| compound | space group | case | functional | remark | substitution energy E$_{sub}$ [eV] |
|---|---|---|---|---|---|
| ordered TaAs$_{0.75}$P$_{0.25}$ | C2, monoclinic | Si$_\text{As}$ defect (site 2 of 2), 1/12 substitution | DFT-r2SCAN | doubtful | 0.92 |
| ZnMg$_5$O$_6$ | Cmmm, orthorhombic | Cu$_\text{Mg}$ defect (site 3 of 3), 1/20 substitution | SevenNet-0+D3(BJ) (machine-learned potential) | - | 4.91 |
| α-Al$_2$O$_3$ | - | Ti$_\text{Al}$ defect, 1/16 substitution | DFT-r2SCAN | - | 1.64 |
| ordered In$_{0.5}$Ga$_{0.5}$Se | R3m, rhombohedral | Br$_\text{Se}$ defect (next to 3 Ga), +2% biaxial strain in the (0001) plane (indexed on the ordered cell), 1 in 14 | PBE+D3(BJ) | - | 0.69 |